## aqueous-phase process H3PO4 + SiH(OH)(GeH3)2 → H2O + P(O)(OH)2(OSiH(GeH3)2), 1 M undissociated species in pure water, implicit solvent only
ωB97M-V/SMD//B3LYP-D4 results
remark: checked against only a few measurements
Gibbs free energy of reaction at 25 °C: 3.0 kJ mol⁻¹
Eel(products) − Eel(reactants): -20.2 kJ mol⁻¹